Calculations on a-Te-Ge-Sb-Si (20 at.% Ge, 20 at.% Sb and 14 at.% Si, balance Te) with r²SCAN+rVV10 (remark: a learned potential made the glass; this method failed its lab check; its conductivities tend to be low) yield a κ_AF(300 K) of 0.135 W m⁻¹ K⁻¹ and a thermal diffusivity D at room temperature of 0.111 mm²/s.
Calculations on amorphous aluminum strontium oxide (Al0.6Sr0.4O1.3) with r²SCAN+rVV10 (remark: a learned potential made the glass; this method failed its lab check; its conductivities tend to be low) yield a κ_AF(300 K) of 0.804 W m⁻¹ K⁻¹ and a thermal diffusivity D at room temperature of 0.387 mm²/s.
With r²SCAN+rVV10, we obtain for a-Ge-Se-Sb-Te (28 at.% Se, 17 at.% Sb and 10 at.% Te, balance Ge) (remark: a learned potential made the glass; this method failed its lab check; its conductivities tend to be low) a κ_AF(300 K) of 0.181 W m⁻¹ K⁻¹ and a thermal diffusivity D at room temperature of 0.128 mm²/s.
With r²SCAN+rVV10, we obtain for amorphous aluminum sodium silicon zirconium oxide (Al0.36Na0.31Si0.17Zr0.16O1.355) (remark: a learned potential made the glass; this method failed its lab check; its conductivities tend to be low) a κ_AF(300 K) of 0.864 W m⁻¹ K⁻¹ and a thermal diffusivity D at room temperature of 0.395 mm²/s.